c-[C(CCH$_{3}$)CHCH(O)CHCH]* + O* → c-[C(CCH$_{2}$)CHCH(O)CHCH]* + OH* on Ru(10$\bar{1}$1) / harmonic transition-state theory on r2SCAN+rVV10//rev-vdW-DF2 (remark: the same calculation in rev-vdW-DF2 missed its lab check on barriers) / 200 °C forward rate constant per site at unit coverages, log10(k/s⁻¹): -1.1 / 300 °C forward rate constant per site at unit coverages, log10(k/s⁻¹): 1.2 / 400 °C forward rate constant per site at unit coverages, log10(k/s⁻¹): 2.9 / log10 k$_{b}$ (s⁻¹ per site, unit coverages) at 300 °C: 2.5
Ir(c-CH$_{2}$CHCHCHCHCH)* → Ir* + c-CH$_{2}$CHCHCHCHCH* on Ir(211) / harmonic transition-state theory on RPBE//rev-vdW-DF2 (remark: a lower path, on which other bonds change too, may exist) / 200 °C forward rate constant, log10(k/s⁻¹): 2.0 / 300 °C forward rate constant, log10(k/s⁻¹): 3.9 / 400 °C forward rate constant, log10(k/s⁻¹): 5.3 / log10 k$_{b}$ (s⁻¹ per site, unit coverages) at 300 °C: 4.5
surface reaction cyclo[C(CH$_{3}$)CH$_{2}$CH$_{2}$CH$_{2}$CH$_{2}$CH$_{2}$](ads) → cyclo[C(CH$_{3}$)CH$_{2}$CH$_{2}$CH$_{2}$CH$_{2}$CH](ads) + H(ads) on Mo(110) / harmonic transition-state theory on RPBE//rev-vdW-DF2 / 200 °C forward rate constant, log10(k/s⁻¹): 10.5 / 300 °C forward rate constant, log10(k/s⁻¹): 11.0 / 400 °C forward rate constant, log10(k/s⁻¹): 11.3 / log10 k$_{b}$ (s⁻¹ per site, unit coverages) at 300 °C: 5.9
surface step CCCHO* + O* → CCCO* + OH* on the (211) face of rhodium / harmonic transition-state theory on r2SCAN+rVV10//rev-vdW-DF2 (remark: the same calculation in rev-vdW-DF2 missed its lab check on barriers; the slab's lower magnetic state isn't used) / 200 °C forward rate constant per site at unit coverages, log10(k/s⁻¹): 1.4 / 300 °C forward rate constant per site at unit coverages, log10(k/s⁻¹): 3.5 / 400 °C forward rate constant per site at unit coverages, log10(k/s⁻¹): 4.9 / log10 k$_{b}$ (s⁻¹ per site, unit coverages) at 300 °C: -2.1